{"compound": "TiSiC2", "space_group": "P3m1, No. 156", "system": "uniaxial strain ε = -0.5% along [0001]", "method": "PBEsol", "lowest optical phonon frequency at Γ (imaginary shown as negative) [cm⁻¹]": 202.1}
{"compound": "Al2NP", "space_group": "P3m1, No. 156", "method": "PBE+D3(BJ)", "lowest optical phonon frequency at Γ (imaginary shown as negative) [cm⁻¹]": 79.05}
{"compound": "Mg2PdZn", "space_group": "P4/mmm", "method": "PBEsol", "lowest optical phonon frequency at Γ (imaginary shown as negative) [cm⁻¹]": 98.40}
{"compound": "CoPdTe4", "space_group": "P2/m", "method": "PET-OMat-S (machine-learned potential)", "lowest optical phonon frequency at Γ (imaginary shown as negative) [cm⁻¹]": 71.97}
{"compound": "CuGaTi2O6", "space_group": "R3", "method": "PBE", "lowest optical phonon frequency at Γ (imaginary shown as negative) [cm⁻¹]": 61.60}
{"compound": "stannite Cu2HgGeS4", "space_group": "I-42m", "system": "+1.5% biaxial strain in the (001) plane", "method": "SevenNet-0+D3(BJ) (machine-learned potential)", "lowest optical phonon frequency at Γ (imaginary shown as negative) [cm⁻¹]": 41.60}
{"compound": "BaNbO2S", "space_group": "P4/mmm, No. 123", "method": "MACE-MPA-0 (machine-learned potential)", "lowest optical phonon frequency at Γ (imaginary shown as negative) [cm⁻¹]": -94.00}
{"compound": "1T-platinum disulphide", "system": "in the PtSe2 lattice", "method": "PBE+D3(BJ)", "lowest optical phonon frequency at Γ (imaginary shown as negative) [cm⁻¹]": 251.1}
{"compound": "BaSrO2", "space_group": "R-3m, No. 166", "system": "-1.5% (0001) biaxial strain", "method": "PBEsol+D3(BJ)", "lowest optical phonon frequency at Γ (imaginary shown as negative) [cm⁻¹]": 79.95, "one-third of the trace of the high-frequency dielectric tensor": 4.172}
{"compound": "CdZnSeTe", "space_group": "R3m", "method": "Stillinger-Weber (force field)", "lowest optical phonon frequency at Γ (imaginary shown as negative) [cm⁻¹]": 69.04}
{"compound": "FePtNi2", "space_group": "R-3m, No. 166", "method": "EAM (force field)", "lowest optical phonon frequency at Γ (imaginary shown as negative) [cm⁻¹]": 65.24}
{"compound": "B2 ruthenium monoaluminide", "space_group": "Pm-3m, No. 221", "system": "uniaxial strain ε = -1.2% along [001]", "method": "PBE", "lowest optical phonon frequency at Γ (imaginary shown as negative) [cm⁻¹]": 309.4}
{"compound": "Mg3Zn4S2Se5", "space_group": "R3m, No. 160", "method": "PET-OMAD-S (machine-learned potential)", "lowest optical phonon frequency at Γ (imaginary shown as negative) [cm⁻¹]": 27.03}
{"compound": "Y2GeSiO7", "space_group": "Cm, No. 8", "method": "MACE-MPA-0 (machine-learned potential)", "lowest optical phonon frequency at Γ (imaginary shown as negative) [cm⁻¹]": 98.34}
{"compound": "NbWO5", "space_group": "I4mm, No. 107", "method": "MACE-MPA-0 (machine-learned potential)", "lowest optical phonon frequency at Γ (imaginary shown as negative) [cm⁻¹]": -302.2}
{"compound": "cubic ceric oxide", "system": "+1% (111) biaxial strain", "method": "PBEsol", "lowest optical phonon frequency at Γ (imaginary shown as negative) [cm⁻¹]": 268.9, "one-third of the trace of the high-frequency dielectric tensor": 7.846, "static refractive index n(0) averaged over directions": 2.801, "refractive index difference n_e − n_o": 0.045, "expt.": "unstrained CeO2 (Fm-3m): refractive index 2.18 (at 550 nm); unstrained CeO2 (fluorite, Fm-3m): electronic permittivity 5.31"}
{"compound": "B2 MgAg", "space_group": "Pm-3m", "system": "-1.5% uniaxial strain along [110]", "method": "PET-OMAD-S (machine-learned potential)", "lowest optical phonon frequency at Γ (imaginary shown as negative) [cm⁻¹]": 206.6}
{"compound": "ZrPd3Si2Ge2", "space_group": "Pm", "method": "MACE-MPA-0 (machine-learned potential)", "lowest optical phonon frequency at Γ (imaginary shown as negative) [cm⁻¹]": 72.30}
{"compound": "NbRuSb", "space_group": "F-43m", "system": "on the lattice of NbCoSb", "method": "LDA", "lowest optical phonon frequency at Γ (imaginary shown as negative) [cm⁻¹]": 242.2}
{"compound": "Bi2YAlO6", "space_group": "P4/mmm", "method": "MACE-MPA-0 (machine-learned potential)", "lowest optical phonon frequency at Γ (imaginary shown as negative) [cm⁻¹]": -279.3}
{"compound": "HfTaGe2", "space_group": "P4/mmm, No. 123", "method": "r2SCAN", "lowest optical phonon frequency at Γ (imaginary shown as negative) [cm⁻¹]": 61.11}
{"compound": "Sc3BBi", "space_group": "Pm-3m", "method": "PBEsol", "lowest optical phonon frequency at Γ (imaginary shown as negative) [cm⁻¹]": 112.5}
{"compound": "SrZrGa2Pb2", "space_group": "Amm2, No. 38", "method": "PET-OMat-S (machine-learned potential)", "lowest optical phonon frequency at Γ (imaginary shown as negative) [cm⁻¹]": 37.49}
{"compound": "S", "space_group": "P3121", "method": "PBE", "remark": "doubtful: it relaxed to a cell whose proportions differ from the given one's by over 8%", "lowest optical phonon frequency at Γ (imaginary shown as negative) [cm⁻¹]": 53.89}